Computed values

SnPbSeTe (I-4m2) | SevenNet-0 (machine-learned potential) (remark: doubtful: the cell and its end members may not have kept one structure) | mixing energy relative to Pb2SeTe and Sn2SeTe in the I41/amd structure 6.352 meV/atom
Sn3PbSe2Te2 (Imm2) | DFT-PBEsol (remark: doubtful: the cell and its end members may not have kept one structure) | mixing energy relative to Pb2SeTe and Sn2SeTe in the I41/amd structure 3.438 meV/atom